Calculations on a neutral Ag vacancy (site 2 of 2) in AgS2 (Cc) (36-atom cell, S-rich) with vdW-DF2 (remark: doubtful: it includes the strain energy of another functional's geometry) yield a defect formation energy of 0.5 eV.